Calculated properties

compound, space group, case, functional, remark, result
Nb4N3, "I4/mmm, No. 139", "gallium on the niobium site (GaNb), most stable of the symmetry-inequivalent sites", optB86b-vdW on r2SCAN geometries, not checked against measurements, solution energy (against bulk Ga and bulk Nb) 2.68 eV
gaseous Sr(C5Me5), -, name: (pentamethylcyclopentadienyl)strontium, G0W0@ωB97X-D3(BJ)//ωB97X-D3(BJ), not checked against measurements, "binding energy of occupied level 7 (counted from the highest, with levels of like energy grouped) 13.7 eV; binding energy of occupied level 8 (counted from the highest, with levels of like energy grouped) 14.3 eV; binding energy of occupied level 9 (counted from the highest, with levels of like energy grouped) 14.5 eV; binding energy of occupied level 10 (counted from the highest, with levels of like energy grouped) 14.8 eV; binding energy of occupied level 11 (counted from the highest, with levels of like energy grouped) 15.0 eV; binding energy of occupied level 12 (counted from the highest, with levels of like energy grouped) 16.5 eV"
amorphous In-Ga oxide (In:Ga = 1:1), -, "In atom (bonded to 6 O; 3.76 Å from the defect) at interstitial H (charge +1; as a hydroxyl; nearest metals Ga at 2.5 Å, In at 2.7 Å, In at 2.7 Å, Ga at 2.8 Å and In at 3.1 Å)", r2SCAN, "such values missed their lab check, which had only other elements; a learned potential made the glass", quadrupole coupling C_Q of ¹¹⁵In 290 MHz; field-gradient asymmetry η 0.11
m-HfO2, -, "defect pair of lutetium on the hafnium site and titanium on the hafnium site (LuHf–TiHf), +2 charge state, S = 3/2, symmetry close to C1", PBEsol on HSE06 geometries, -, net spin on all the Hf atoms -0.08 electrons; net spin on all the Lu atoms 0.02 electrons; net spin on all the O atoms 3.11 electrons; net spin on all the Ti atoms -0.04 electrons
amorphous indium gallium zinc oxide with an atomic ratio of In:Ga:Zn = 1:3:2, -, "O atom (bonded to 1 In, 1 Ga and 1 Zn; to 1 In, 1 Ga and 2 Zn without the defect; 2.48 Å from the defect) at an O vacancy (charge 0; the missing O was bonded to 2 In and 2 Zn; nearest metals Zn at 1.4 Å, In at 1.8 Å, Zn at 2.3 Å, In at 3.1 Å and Zn at 3.2 Å)", r2SCAN, "such values missed their lab check; a learned potential made the glass; the sign means little, as η is near 1", quadrupole coupling C_Q of ¹⁷O -3.77 MHz; field-gradient asymmetry η 0.99
reaction Ru(EtCp)* + H* → Ru* + EtCpH* on Al/Ru-terminated RuAl(110), -, EtCpH: 1-ethylcyclopentadiene, r2SCAN+rVV10//rev-vdW-DF2, this method puts whole depositions too far uphill; the slab's lower magnetic state isn't used, reaction energy (each species adsorbed separately) 1.57 eV
amorphous indium gallium zinc oxide with an atomic ratio of In:Ga:Zn = 3:2:1, -, "O atom (neighbours Ga at 1.88 Å (which has 4 O), Zn at 1.97 Å (4 O), In at 2.05 Å (5 O); 2.72 Å from the defect) at an O vacancy (charge 0; the missing O was bonded to 1 In and 2 Ga; nearest metals Ga at 1.5 Å, In at 1.9 Å, Ga at 2.2 Å, Ga at 3.4 Å and Ga at 3.5 Å), spectral broadening 1 eV, measured ZnO peak used as the energy calibration standard", r2SCAN with a full core hole, such values missed their lab check; a learned potential made the glass, onset of the O K-edge absorption (where the cross-section reaches 0.25 Mb) 531.53 eV; centroid of the O K-edge absorption (over 528 to 548 eV) 538.65 eV; peak energy of the O K-edge absorption (1st of 2 peaks) 534.0 eV; peak energy of the O K-edge absorption (2nd of 2 peaks) 546.3 eV
"N-adsorbed Rh(111) (θ = 12.1 N/nm², initially adsorbate-free surface)", -, "reaction 1/2 N2(g) → N(surface), 0.75 nm² surface cell", RPBE//r2SCAN+rVV10, "r2SCAN+rVV10 missed its lab check; a rebuilt layer, which a real surface needn't reach; r2SCAN+rVV10's magnetism here may be an artefact", mean reaction energy (from zero up to this coverage) 0.79 eV; mean reaction energy (from 8.0 per nm² up to this coverage) 1.48 eV
cubic diamond (C), -, "defect pair of substitutional boron and substitutional tin (BC–SnC), q = +1", r2SCAN, such values missed their lab check; one k-point can split like atoms by about 0.3 eV, "initial-state C 1s binding-energy shift from the perfect crystal (mean over 3 atoms 1.8 Å from the defect's centre) 0.78 eV; initial-state C 1s binding-energy shift from the perfect crystal (mean over 3 atoms 2.5 Å from the defect's centre) -0.37 eV; initial-state C 1s binding-energy shift from the perfect crystal (mean over 2 atoms 2.6 Å from the defect's centre) 0.91 eV; initial-state C 1s binding-energy shift from the perfect crystal (mean over 2 atoms 2.9 Å from the defect's centre, the lower in value of 2 sorts there) 0.76 eV; initial-state C 1s binding-energy shift from the perfect crystal (mean over 3 atoms 2.9 Å from the defect's centre, the higher in value of 2 sorts there) 1.44 eV; initial-state C 1s binding-energy shift from the perfect crystal (mean over 3 atoms 3.3 Å from the defect's centre) 1.00 eV"
N_O near the Al2O3/Al0.25Ga0.75N(0001) interface, -, "a-Al2O3/Al0.25Ga0.75N(0001) Ga-face, interface 1, 2.8 Å into the a-Al2O3, site bonded to 4 Al", HSE06, one site in one model; includes a wider rearrangement of the stack; its depth differs with its charge; this method missed its lab check; includes rebonding, vertical level above valence band of Al0.25Ga0.75N (charge +2 to +1) 2.85 eV; relaxation energy after the vertical transition (charge +2 to +1) 2.11 eV; mass-weighted displacement ΔQ between the charge states (+2/+1) 8.1 amu^½ Å
an O vacancy near the interface of HfO2/SiO2 on Si(110), -, "0.2 Å into the amorphous SiO2 from interface 1, the upper (110) face of Si against SiO2, at a site bonded to 2 Si", r2SCAN, one site in one model; one charge is only metastable; not converged with the cell's size; the same calculation in HSE06 missed its lab check, transition level above valence band of Si (+2/+1) -0.01 eV; transition level above valence band of Si (+2/0) -1.35 eV; transition level above valence band of Si (0/-2) 1.90 eV; transition level above valence band of Si (-1/-2) 1.10 eV
β-Si3N4(0001) with 6.0 NH2 and 6.0 NH per nm², -, "reaction N-H* + MoCl5 → N-MoCl4* + HCl (first ligand exchange), 1.50 nm² cell", HSE06-D3(BJ)//r2SCAN+rVV10 with a ωB97M-V cluster correction, r2SCAN+rVV10 missed its lab check on barriers; a lower path may exist, activation barrier (largest rise from a minimum to a saddle) 0.39 eV; transition-state energy (relative to the separated reactants) -1.06 eV
"hexagonal wurtzite-phase CdS, space group P6₃mc (No. 186), with Al on 6.25% of the Cd sites (1.2×10^21 cm^-3)", -, "regular array of uncharged dopant atoms, r2SCAN+rVV10-optimized cell of the undoped host, spin-orbit effects omitted", TASK on r2SCAN geometries, the same calculation in HSE06 missed its lab check, theoretical change in the band gap (undoped host with as many electrons in jellium) -0.106 eV; rise of the absorption edge (undoped host with as many electrons in jellium) 1.230 eV; optical effective mass (undoped host with as many electrons in jellium) 0.521 m_e; unscreened plasma energy (undoped host with as many electrons in jellium) 1.82 eV
W, Im-3m, "ordered alloy with Rh on 1 of 16 W sites, neutral W15Rh cell of symmetry Pm-3m, in tension along [100], other stresses relaxed", PBEsol, not checked against measurements; earlier instabilities weren't tested, ideal tensile strength (first peak of the true stress) 23.3 GPa; engineering tensile strain at the peak stress 12.5 %; change in the ideal tensile strength from the pure host's -22.0 %
"(001) surface of monoclinic WO3, bare at first, then loaded with 2.8 HF per nm²", -, "reaction HF(g) → HF(surface, split or whole), 1.08 nm² surface cell", rev-vdW-DF2//r2SCAN+rVV10, not checked against measurements, mean reaction energy (from zero up to this coverage) -0.84 eV; mean reaction energy (from 1.8 per nm² up to this coverage) -0.78 eV
hexagonal La2O3, P-3m1, "C on La's site, net spin 1 μB at charge -2 and 2 μB at charge -3, in a metastable form at charge -3", r2SCAN, it has rearranged away from the named sites; one charge is never the lowest (negative U); the same atoms are lower as another defect; the host itself traps this carrier about as well; this method missed its lab check, transition level above valence band (-2/-3) 4.14 eV; transition level below conduction band (-2/-3) 0.09 eV